{"compound": "Fd-3m C(110) on F-43m GaN(110)", "method": "r2SCAN+rVV10", "interface separation energy [J/m^2]": 2.75, "minimum atom–atom distance between film and substrate [Å]": 1.49}
{"compound": "rocksaline MgMoN2(0001) covered by cubic NiAl(110), lattice match 2", "method": "r2SCAN+rVV10", "remark": "this method failed a lab check: work of separation", "interface separation energy [J/m^2]": 1.82}
{"compound": "I4/mmm In(110) on Fm-3m PtSn2(111)", "method": "r2SCAN+rVV10", "interface separation energy [J/m^2]": 1.07, "minimum atom–atom distance between film and substrate [Å]": 2.88, "work function of In minus that of PtSn2 [eV]": -0.196}
{"compound": "fcc Cu(100) covered by rock-salt HoS(100)", "method": "r2SCAN+rVV10", "interface separation energy [J/m^2]": 1.68, "minimum atom–atom distance between film and substrate [Å]": 2.61, "work function of HoS minus that of Cu [eV]": -2.05}
{"compound": "cubic GeTe(100) covered by tetragonal AgIn5Se8(001)", "method": "r2SCAN+rVV10", "interface separation energy [J/m^2]": 0.466, "minimum atom–atom distance between film and substrate [Å]": 2.90, "interface dipole [eV]": 0.274}
{"compound": "tetragonal BaTiO3(100) covered by cubic MgSe(100)", "method": "r2SCAN+rVV10", "interface separation energy [J/m^2]": 0.993, "minimum atom–atom distance between film and substrate [Å]": 2.30, "interface dipole [eV]": 0.225}
{"compound": "orthorhombic CaZrO3(010) covered by fcc Cu(100)", "method": "r2SCAN+rVV10", "remark": "this method failed a lab check: work of separation", "interface separation energy [J/m^2]": 1.37}
{"compound": "Al3Sc(111)/LiYF4(112) (scheelite type) interface", "method": "r2SCAN+rVV10", "remark": "this method failed a lab check: a work of adhesion's change between two substrates", "work of interfacial separation per unit area [J/m^2]": 0.550, "work of adhesion Wad (at most 2γ_metal) [J/m^2]": 0.549, "Young contact angle θY [deg]": 129}
{"compound": "Pd(111)/W-terminated WC(0001) (tungsten carbide type) interface", "method": "r2SCAN+rVV10", "work of interfacial separation per unit area [J/m^2]": 5.12, "work of adhesion Wad (at most 2γ_metal) [J/m^2]": 3.78, "Young contact angle θY [deg]": 0, "equilibrium interface separation deq [Å]": 2.22}
{"compound": "rhombohedral Y6WO12(10-11) covered by SiO2(101) (P41212)", "method": "r2SCAN+rVV10", "interface separation energy [J/m^2]": 2.95, "minimum atom–atom distance between film and substrate [Å]": 1.62, "interface dipole [eV]": 2.94}
{"compound": "cubic Lu2O3(110) covered by cubic ZnS(110)", "method": "r2SCAN+rVV10", "interface separation energy [J/m^2]": 1.53, "minimum atom–atom distance between film and substrate [Å]": 1.94, "interface dipole [eV]": 2.66}
{"compound": "cubic BaSnO3(100) covered by tetragonal PrOI(001), lattice match 2", "method": "r2SCAN+rVV10", "interface separation energy [J/m^2]": 0.302, "minimum atom–atom distance between film and substrate [Å]": 3.36, "interface dipole [eV]": -0.410}
{"compound": "Fm-3m Pt(111) on F-43m TiNiSn(110), fit 2", "method": "r2SCAN+rVV10", "remark": "this method failed a lab check: work of separation", "interface separation energy [J/m^2]": 4.55}
{"compound": "hexagonal Zr(0001) covered by cubic La(111)", "method": "r2SCAN+rVV10", "interface separation energy [J/m^2]": 2.47, "minimum atom–atom distance between film and substrate [Å]": 3.09, "work function of La minus that of Zr [eV]": -1.00}
{"compound": "rhombohedral InF3(01-12) covered by spinel ZnRh2O4(111)", "method": "r2SCAN+rVV10", "interface separation energy [J/m^2]": 1.25, "minimum atom–atom distance between film and substrate [Å]": 1.91, "interface dipole [eV]": -1.06}
{"compound": "tetragonal CuGaSe2(101) covered by wurtzite-stannite Cu2MgSiSe4(010)", "method": "r2SCAN+rVV10", "interface separation energy [J/m^2]": 0.276, "minimum atom–atom distance between film and substrate [Å]": 2.41, "interface dipole [eV]": -0.211}